Computed values

Q: What does HSE06 ΔSCF on r2SCAN geometries give for an O atom (neighbours Zn at 1.92 Å (which has 4 O), Zn at 1.94 Å (4 O), Zn at 2.12 Å (4 O), In at 2.12 Å (5 O)) in a-InGaZnO4 obtained at a quenching rate of 3 K ps⁻¹ (defect-free, quenched sample 4) (remark: not checked against measurements; a learned potential made the glass)?
A: The O 1s XPS binding energy shift vs. the mean over O atoms in the defect-free film is 0.19 eV.

Q: What does r2SCAN ΔSCF give for an interstitial hydrogen atom in alpha-quartz SiO2 (charge +1, atom: O with 1 H at 1.00 Å and 2 Si at 1.75 to 1.76 Å, 1.0 Å from the defect) (remark: such values missed their lab check)?
A: The O 1s binding energy shift with respect to the pristine bulk is 3.80 eV, the initial-state contribution to the O 1s core-level shift relative to the perfect crystal is 3.71 eV and the screening contribution to the O 1s binding-energy shift with respect to the pristine crystal is 0.09 eV.

Q: What does r2SCAN ΔSCF on HSE06 geometries give for an O atom (bonded to 2 Si at 1.58 to 1.62 Å with an angle of 137°; 0.8 Å into the amorphous SiO2 from the interface) in a stack of amorphous Al2O3 on amorphous SiO2 (remark: atoms' shifts narrowly missed their lab check; one small model of the interface; includes this model's interface dipole)?
A: The ΔE_B(O 1s) referenced to the average line position inside the a-Al2O3 layer is 1.66 eV.

Task: estimate the PBEsol ΔSCF on r2SCAN geometries result for a pair made of nitrogen at the oxygen position and an oxygen-site vacancy in A-type La2O3 (charge -1, on the O site with 6 La at 2.73 Å and the O site with 4 La at 2.37 to 2.45 Å, atom: O with 6 La at 2.65 to 2.83 Å and 1 N at 3.25 Å, 3.3 Å from the defect) (remark: such values missed their lab check).
Answer: O 1s BE shift referenced to the same crystallographic site in the pristine host -0.14 eV and O 1s XPS chemical shift vs. the mean of all oxygen sites in the defect-free crystal -0.39 eV